First-principles data

| compound | symmetry | method | lowest optical phonon frequency at Γ (imaginary shown as negative) [cm^-1] |
|---|---|---|---|
| Mo2TiTe6 | R-3, #148 | rVV10 | -49.96 |
| NbTaS3Te | P3m1, #156 | r²SCAN+D3(BJ) | 22.06 |